r2SCAN+rVV10 predicts that the reaction C2H5* → C2H5(g) (desorption of a radical) at a surface As adatom on otherwise clean InAs(111)B-2×2 (a neighbouring As bears nothing, 1.92 nm² cell) has a length of the As-C bond before it breaks of 2.00 Å.